Within PBE+D3, Ag4ClI3 (Pm-3m) (remark: doubtful: it includes the strain energy of another functional's geometry) is found to have a formation energy of -0.42 eV per atom.